When O vacancy in the vicinity of the a-SiO2/a-La2O3 interface (0.5 Å into the amorphous La2O3 from interface 1, at a site bonded to 2 La + 1 Si) is calculated with HISS (remark: one site in one model; not converged with the cell's size; the same calculation in HSE06 missed its lab check), the +1/0 CTL referenced to the VBM of amorphous La2O3 is 2.63 eV.

When O vacancy in the vicinity of the a-HfO2/a-La2O3 interface (5.2 Å into the amorphous HfO2 from interface 2, at a site bonded to 3 Hf) is calculated with HISS (remark: one site in one model; a metastable level in HSE06; includes a wider rearrangement of the stack; not converged with the cell's size; the same calculation in HSE06 missed its lab check), the +1/0 CTL referenced to the VBM of amorphous La2O3 is 3.90 eV.